First-principles data

Si (elemental silicon), carbon–hydrogen complex (C_{i}–H_{i}), charge +1, Cs symmetry, local vibrational mode: the 4th highest of 7 by DFT-r2SCAN => isotope shift of the harmonic wavenumber (¹³C in place of ¹²C at the defect's C) -20.7 cm-1, isotope shift of the harmonic wavenumber (³⁰Si in place of ²⁸Si at a Si 1.80 Å from the defect's C) -7.8 cm-1